{"formula": "HfTaN", "sg": "P4/nmm", "xc": "DFT (r2SCAN)", "mean Bader basin volume (Hf) [Å³]": 12.2, "mean Bader basin volume (Ta) [Å³]": 17.8, "mean Bader basin volume (N) [Å³]": 12.2}
{"formula": "Cs5InBr6", "sg": "C2/m", "xc": "r2SCAN+rVV10", "distance to the next valence band [eV]": 1.09}
{"formula": "Ti3NbIr2", "sg": "Cmmm", "xc": "DFT (r2SCAN)", "mean Bader basin volume (Ti) [Å³]": 9.7, "mean Bader basin volume (Nb) [Å³]": 18.1, "mean Bader basin volume (Ir) [Å³]": 22.5}
{"formula": "Ba3AlO", "sg": "Pm-3m", "xc": "r2SCAN+rVV10", "colour CIELAB (L*)": 69, "colour CIELAB (a*)": -1, "colour CIELAB (b*)": 3, "colour CIELAB (C*)": 3}
{"formula": "SnW2O8", "sg": "P2/c", "xc": "r2SCAN shifted to the HSE06 gap", "onset of direct absorption at 1 per μm [eV]": 4.54, "computed onset above band gap [eV]": 0.25, "onset of direct absorption at 10 per μm [eV]": 5.06, "direct absorption at 589 nm [per μm]": 0.00, "efficiency of an ideal solar cell 0.5 μm thick by direct absorption [%]": 0.0}
{"formula": "ordered Ba0.5Sr0.5Pt", "sg": "Amm2", "xc": "DFT (r2SCAN)", "states at the Fermi level per eV per atom of its element (Ba 5d)": 0.060, "states at the Fermi level per eV per atom of its element (Sr 4d)": 0.053, "states at the Fermi level per eV per atom of its element (Pt 5d)": 0.076}
{"formula": "Ca3B2N4", "sg": "Pnnm", "xc": "r2SCAN shifted to the HSE06 gap", "onset of direct absorption at 1 per μm [eV]": 4.59, "computed onset above band gap [eV]": 1.02, "onset of direct absorption at 10 per μm [eV]": 4.94, "direct absorption at 589 nm [per μm]": 0.00, "efficiency of an ideal solar cell 0.5 μm thick by direct absorption [%]": 0.0}
{"formula": "Ca3Pd4Sb2", "sg": "C2/m", "xc": "DFT (r2SCAN)", "unscreened plasma energy of free electrons [eV]": 3.03, "least unscreened plasma energy over polarisations [eV]": 0.65, "lowest plasmon [eV]": 11.06, "plasmonic quality −ε1/ε2 at 633 nm": 0.24, "sunlight absorbed by an opaque piece [%]": 47, "daylight through a 10 nm film [%]": 39}